According to r2SCAN+rVV10, the reaction [C5H9O2]* + Mo(CO)6 → [C5H9O2]Mo(CO)5* + CO at a full inhibitor layer of pivalic acid (bound by tBuCOOH + OH* → C5H9O2* + H2O; 2.8 per nm²), less one molecule per cell, on amorphous SiO2 with 4.1 OH/nm² (in-plane cell area 1.45 nm²) (remark: not checked against measurements; one patch of a glass that a learned potential made; the slab has a lower form) has a ΔE_rxn (separated reactants → adsorbed products) of 0.32 eV.
At the rev-vdW-DF2//r2SCAN+rVV10 level, the reaction H* + H* → H2(g) (recombinative desorption) at neighbouring atoms of two dimers in one row (Si-H and Si-H) on otherwise clean Si(001)-2×1, strained by −3.0% in its plane (2.22 nm² cell) (remark: not checked against measurements; a state with two lone dangling bonds may have a lower, spin-polarized form) shows a net reaction energy to the desorbed, separated products of 1.35 eV, a reaction energy with products still adsorbed of 1.27 eV and a desorption energy of the volatile product of 0.07 eV.